Computed values

Formula	Symmetry	System	expt.	Theory	Remark	Result
tetragonal ordered W0.5Mo0.5	P4/nmm, tetragonal	-	-	r2SCAN	-	average volume per atom 15.8 A^3/atom
Al3As2Sb	Pm	neutral H interstitial, 48-atom cell	-	HSE06	-	theoretical largest eigenvalue gap in the neighborhood of the Fermi level 1.519 eV; theoretical HOMO-LUMO gap 0.000 eV
tetragonal Sr2ZnGa3Al4	P-4m2, tetragonal	Hg at the Ga position (Hg_Ga) (4-fold site), 1 in 12	-	r2SCAN	-	electronic DOS in a window of about ±0.4 eV centered on the Fermi energy 0.242 states/eV per atom
tetragonal Sc2WRh9	P4/mmm, tetragonal	Cd at the Sc position (Cd_Sc), 1 in 8	-	PBEsol	-	electronic DOS in a window of about ±0.4 eV centered on the Fermi energy 0.869 states/eV per atom
monoclinic KCr5Se8	C2/m, monoclinic	neutral missing Cr atom (v_Cr) (site 2 of 3), 28-atom cell	-	r2SCAN	doubtful: the moment doesn't fit the electron count, so bands are partly filled on this k-mesh	M_tot per cell 24.2 μB; maximum local spin moment 3.075 μB
monoclinic Hf2Zr2GaSi	C2, monoclinic	-	-	OFR2	-	electronic DOS in a window of about ±0.4 eV centered on the Fermi energy 0.791 states/eV per atom; mixing energy relative to Zr4GaSi and Hf4GaSi in the I422 structure 4.760 meV per atom
Fe4Ge	-	slab model of the (110) surface, about 9 Å thick, with Os for the outermost Fe	-	r2SCAN	-	electronic DOS in a window of about ±0.2 eV centered on the Fermi energy 0.550 states/eV per atom; DOS spin polarization near EF -20.94 %; maximum local spin moment 2.984 μB
BaNi3P2	C2/m	-	-	HSE06	-	electronic DOS in a window of about ±0.4 eV centered on the Fermi energy 0.474 states/eV per atom
MgAu5As	P4/mmm	Zn substituting for Au (10-fold site), 1 in 20	-	r2SCAN+rVV10	doubtful: it includes the strain energy of another functional's geometry	ΔE_sub -0.25 eV
CeSbTe	P4/nmm	(100) surface, 8.6 Å film	-	r2SCAN	doubtful: the cell isn't fully relaxed	total magnetic moment per atom 0.33 Bohr magnetons per atom
Sn2Ge2STe3	R3m	neutral Te vacancy (next to 6 Ge), 32-atom cell, from the pure elements	-	r2SCAN+rVV10	-	E_f 2.48 eV
layered perovskite distrontium ruthenate	-	Y at the Sr position (Y_Sr), 1 in 10	-	PBEsol+DMFT	-	largest screened d-shell local moment in the paramagnetic phase 0.948 μB; maximum equal-time d-shell moment 1.753 μB
tetragonal ordered Rb0.5Li0.5Cl	P4/nmm, tetragonal	(100) facet, 7.1 Å film	-	HSE12s	-	valence band maximum below the vacuum level 7.37 eV
K3NaMo2O8	P-3m1	neutral F interstitial, 42-atom cell, from the pure elements	-	r2SCAN	-	E_f -1.15 eV
Cd2B2O5	P-1	Hg substituting for B (site 1 of 2), 1 in 8	-	RS-DDH	-	theoretical largest eigenvalue gap in the neighborhood of the Fermi level 3.163 eV; theoretical HOMO-LUMO gap 3.163 eV; M_tot per cell 1 μB; maximum local spin moment 0.511 μB
orthorhombic Co4PtNi	Pmm2, orthorhombic	(110) facet, 8.2 Å film	-	PBEsol	-	average distance from each atom to its closest neighbor 2.417 Å; slab thickness between the outermost nuclei 6.386 Å; min. internuclear distance 2.371 Å
rhombohedral CoRh3As4S4	R3, rhombohedral	-	-	PBEsol	-	theoretical band gap Eg 0.88 eV
FeB-type zirconium monogermanide	-	(001) facet, 13.4 Å film	-	LDA	-	electronic DOS in a window of about ±0.2 eV centered on the Fermi energy 0.530 states/eV per atom
Pd4Te	P-421c	(110) surface, 3.8 Å film	-	HSE06	-	electronic DOS in a window of about ±0.2 eV centered on the Fermi energy 0.478 states/eV per atom
orthorhombic K3HWOS4	Pmn2_1, orthorhombic	I at the S position (I_S) (site 2 of 3), 1 in 16	-	HSE06	-	ΔE_sub 0.45 eV
monoclinic Zr5TaSb2	C2/c, monoclinic	neutral missing Ta atom (v_Ta), 32-atom cell, from the pure elements	-	PET-OMAD-S (machine-learned potential)	-	E_f 1.84 eV
trigonal ZnS (zinc(II) sulfide)	P3m1, trigonal	Ta at the Zn position (Ta_Zn) (site 2 of 8), 1 in 24	undoped ZnS (phase not stated): band gap 3.68 eV (bulk, approximate value)	HSE06	-	theoretical largest eigenvalue gap in the neighborhood of the Fermi level 1.432 eV; theoretical HOMO-LUMO gap 0.000 eV; M_tot per cell 3 μB; maximum local spin moment 1.362 μB
ilmenite-type calcium tin oxide	-	(10-11) facet, 9.1 Å film	-	TM	doubtful: it includes the strain energy of another functional's geometry	specific surface energy 1.48 J m⁻²
rhombohedral Sc4Ag2InAl	R-3m, rhombohedral	-	-	r2SCAN+SOC	-	electronic DOS in a window of about ±0.4 eV centered on the Fermi energy 0.723 states/eV per atom